DFT results

According to r2SCAN+rVV10, H2O adsorbed on a full inhibitor layer of 1-hexyne (bound by BuCCH + OH* → C6H9* + H2O; 5.0 per nm²) on a-HfO2 (6.7 OH/nm²) (1.19 nm² cell) (remark: one patch of a glass that a learned potential made; the reference surface relaxed to a lower form) has a d_min(O_molecule–Hf_surface) of 2.35 Å, a d_min(H_molecule–O_surface) of 1.76 Å and a net molecular charge in the adsorbed state (Bader partitioning) of -0.01 e.